DFT results

Calculations on Cs3Be2I7 (P63) with hybrid DFT (HSE06) yield a calculated bandgap energy of 4.1 eV.

Calculations on Heusler ScPd2Al (Fm-3m) with linear response in PBEsol yield an electron-phonon coupling parameter λ_el-ph of 0.51.

Calculations on Pt3In2Ga (P6/mmm) with r2SCAN+rVV10 yield a formation energy from the elements of -0.5 eV atom⁻¹.

Calculations on Lu2SiBr2 (P-3m1) with HSE06+D3 yield a calculated bandgap energy of 0.2 eV.